formula  symmetry  system  theory  remark  result  measured
cubic Cs3AlF6  -  -  r²SCAN, of the electrons alone, at long wavelengths  -  real part of the refractive index 1.490; optical anisotropy Δn 0.000  -
LiIn3  No. 194  -  r²SCAN, for the best-conducting or the mean polarisation  -  lowest plasmon energy for the electric field along the most conductive direction or averaged over directions 11.32 eV  -
LiBaLuO3  No. 63  temperature: 300  Boltzmann equation in r²SCAN+rVV10  -  orientation-averaged phonon thermal conductivity at room temperature from r²SCAN Boltzmann transport calculations 4.82 W m⁻¹ K⁻¹; coherence fraction κC/(κP + κC) at room temperature from r2SCAN BTE calculations 6 %  -
NaNi2Bi2  No. 164  spin-restricted  r²SCAN  -  ΔEf 0.12 eV per atom  -
Ba2PtCuP2  No. 25  wavelength: 633, thickness: 10  PBEsol, for the best-conducting or the mean polarisation  -  lowest plasmon energy for the electric field along the most conductive direction or averaged over directions 11.73 eV; photon energy at which the interband ε2 reaches 1 for the best-conducting or the mean polarization 0.45 eV  -
NiGa  P6/mmm  -  linear response in PBEsol  -  EPC constant λ 0.20  -
NaOCN  No. 160  -  PBE0  -  total magnetic moment per atom 0.00 μB per atom  -
TlSe-type TlInS2  I4/mcm  -  r²SCAN+rVV10  -  crystallographic density Dx 6.28 g/cc; energy above the convex hull of competing phases 30 meV atom⁻¹  -
ScSI  No. 59  -  r²SCAN  -  mh* along the heaviest direction 1.24 mₑ; vertical energy spacing from the valence band edge to the next band below 0.35 eV; minimum energy separation to the next conduction band for states near the CBM 0.00 eV; minimum energy spacing between the highest and second-highest valence bands near the band edge 0.28 eV; absolute CBM offset between spin channels 0.00 eV; energy separation between the VBM and the opposite-spin valence band edge 0.00 eV  -
Ti3AlC  No. 221  -  r²SCAN  -  imaginary part of the interband dielectric function averaged over 800–2500 nm 18.7; mean absorption cross section per unit volume of a small sphere in water at wavelengths from 700 to 1350 nm 4.9 μm² per μm³; mean absorption cross section per unit volume of a small sphere in water at wavelengths from 400 to 700 nm 10.4 μm² per μm³  -
Ba3B2C4N4  No. 12  -  r²SCAN+rVV10  -  total magnetic moment per atom 0.00 μB per atom  -
skutterudite Rh2Ge3S3  -  -  r²SCAN  -  calculated Kane energy parameter of the lowest vertical band-to-band transition 1.14 eV  -
AgNbMoO6  No. 8  -  r²SCAN with independent particles and HSE06's gap, at 589 nm  -  birefringence Δn at 589 nm for a photon energy below the direct gap 0.417; refractive index at 589 nm (for photon energies below the direct gap) 2.48  -
LaBiO2Br2  No. 11  -  r²SCAN+D4  -  lowest zone-centre optical mode frequency 62 cm⁻¹; highest phonon frequency at Γ with the non-analytical term correction 535 cm⁻¹; smallest eigenvalue of the total (electronic + ionic) static dielectric tensor 9.15  -
HgTlBi  No. 156  wavelength: 800, thickness: 10  PBEsol, from the optical spectrum  -  conduction-electron plasma energy 7.10 eV  -
CoSCl  No. 59  -  HSE06  -  calculated Eg^dir 1.30 eV  -
Gd3B2N4  No. 71  -  r²SCAN  -  crystallographic density Dx 8.19 g/cc; energy above the convex hull of competing phases 4 meV atom⁻¹; cohesive energy 6.40 eV per atom; density of states at the Fermi energy 0.11 per eV per atom  -
KHoTi2O6  C2/m  -  HSE06  4f levels left out  calculated bandgap 3.73 eV  -
KNaSe3  No. 36  -  r²SCAN+rVV10  -  total magnetic moment per atom 0.00 μB per atom  -
TlGe2SbSe6  No. 1  -  r²SCAN+rVV10  -  static dielectric constant 18.8  -
HgSnF6  R-3  -  r²SCAN  -  ΔEf -2.30 eV per atom  -
TiNb2ON4  No. 36  -  r²SCAN  -  crystallographic density Dx 5.12 g/cc; cohesive energy 6.51 eV per atom  -
Heusler Ru2TaGa  -  -  GGA-PBEsol  -  total magnetic moment per atom 0.00 μB per atom  -
NaBe2F5  No. 150  -  r²SCAN+rVV10  -  ΔEf -3.36 eV per atom  -
MgNiN  No. 187  -  r²SCAN+rVV10  -  crystallographic density Dx 3.98 g/cc; energy above the convex hull of competing phases 139 meV atom⁻¹; cohesive energy 4.24 eV per atom; density of states at the Fermi energy 0.27 per eV per atom  -
Sb5Te4  No. 164  -  r²SCAN  -  flat-surface absorptance averaged over the solar spectrum 26 %; plasmonic quality factor −ε1/ε2 at 633 nm 0.67; optical reflectance for 633 nm light 76 %; light transmittance τv of a layer of thickness 10 nm under daylight illumination 12 %; difference in reflectivity between polarization directions at a wavelength of 633 nm 2 points; second-highest principal plasma energy divided by the highest 1  -
Rb2LiGaF6  Fm-3m  -  HSE06  -  calculated bandgap 8.85 eV  -
Zn2Al  P63/mmc  -  r²SCAN  -  crystallographic density Dx 5.86 g/cc; energy above the convex hull of competing phases 23 meV atom⁻¹; cohesive energy 2.16 eV per atom; density of states at the Fermi energy 0.25 per eV per atom  -
YMgCd2  Fm-3m  -  GGA-PBEsol  -  ΔEf -0.35 eV per atom  -
ordered Ga0.5Al0.5F2  No. 123  -  the Bethe-Salpeter equation (on r²SCAN's bands)  -  S1 exciton binding energy (BSE) 1.140 eV; E(first bright exciton) − E(S1) 0.000 meV; first bright exciton's total oscillator strength 7.83 per nm³; oscillator strength of the first bright exciton along its strongest polarization direction 11.7 per nm³; energy of the lowest singlet exciton relative to the lowest triplet 1101.6 meV  -
Y2O3  No. 167  -  r²SCAN  -  ΔEf -3.82 eV per atom  Y2O3 (C-type, Ia-3): formation enthalpy -1905 kJ/mol
Li3IrPd2  No. 187  -  phonons alone in PBEsol, at 300 K  -  electron MFP at room temperature 21.0 nm  -